DFT results

compound, symmetry, case, method, remark, result
"Ta(NtBu)(NEt2)3 adsorbed on hydroxylated β-Ga2O3(010), with 5.8 terminal OH and 5.8 bridging OH per nm²", -, "undissociated, 0.49 molecules/nm²", RPBE-D3//r2SCAN+rVV10, "not checked against measurements; at best metastable, as a reacted form is lower in r2SCAN+rVV10", adsorption energy (negative if bound) -1.09 eV
Ga-Zn-O in the amorphous phase (Ga:Zn at. ratio 2:1), -, "Ga atom (bonded to 4 O; 3.71 Å from the defect) at interstitial H (charge -1; as H on metal; nearest metals Ga at 1.6 Å, Zn at 1.8 Å, Ga at 2.9 Å, Ga at 3.2 Å and Zn at 3.2 Å)", LAK on r2SCAN geometries, such values missed their lab check; a learned potential made the glass; usually not the lowest form at this charge, quadrupole coupling C_Q of ⁷¹Ga 11.3 MHz
ordered Ga0.75Al0.25P, P-43m, "zinc interstitial, ordered compound, μ_i set to the pure elements", HSE06 hybrid DFT, a lower state may be missing; not checked against measurements, formation energy with Fermi level in mid gap 2.57 eV; most stable charge with Fermi level in mid gap 2 e; formation energy with Fermi level at valence band top (charge +2) 0.29 eV
isolated Ti adatom at the A-type step (square microfacet) of Pt(111), -, -, transition-state theory on RPBE with PBEsol's prefactor, the same calculation in r2SCAN+rVV10 missed its lab check on barriers, rate per path of hopping on the terrace (25 °C) 2e+09 s⁻¹; rate per path of hopping on the terrace (100 °C) 9.4e+09 s⁻¹; rate per path of hopping on the terrace (250 °C) 5.3e+10 s⁻¹; rate per path of hopping on the terrace (400 °C) 1.4e+11 s⁻¹